{"formula": "PbS", "sg": "P63/mmc", "case": "(11-20) surface, 4.1 Å film", "xc": "DFT-r2SCAN", "electron affinity [eV]": 3.22, "lab value": "PbS (Fm-3m): electron affinity 4.6 eV (300 K)"}
{"formula": "BiK2ScTe4", "sg": "P2/m", "xc": "DFT-HSE06", "calculated widest gap near the Fermi level [eV]": 2.108, "calculated gap between filled and empty levels [eV]": 2.108}
{"formula": "(100)-oriented ordered Si0.5Sn0.5 surface", "sg": "Pmna", "case": "4.2 Å film, hydrogen-capped", "xc": "DFT-r2SCAN", "electron affinity [eV]": 3.23}
{"formula": "Al16HfIr2Ti3", "sg": "I4mm", "xc": "DFT-HSE06", "density of states within about 0.4 eV of the Fermi level [states/eV per atom]": 0.338, "energy of mixing from Hf2IrAl8 and Ti2IrAl8 in the P4/mmm structure [meV/atom]": 2.543}
{"formula": "CsZn4As3", "sg": "P4/mmm", "case": "neutral As vacancy (4-fold site), 32-atom cell, from the pure elements", "xc": "DFT-PBEsol", "formation energy [eV]": 1.83}
{"formula": "Ca2ZrO4", "sg": "Pbam", "case": "(100) surface, 5.7 Å film", "xc": "DFT-HSE06", "ionization energy [eV]": 5.94}
{"formula": "AuIn3SbSn", "sg": "Pmm2", "case": "Ge atom occupying a Sn lattice site, 1 in 4", "xc": "DFT-PBEsol", "substitution energy [eV]": 0.15}
{"formula": "Bi2SSb4Te8", "sg": "Cm", "case": "two-dimensional structure, 1 layer", "xc": "HSE06+D3", "calculated band gap [eV]": 1.05}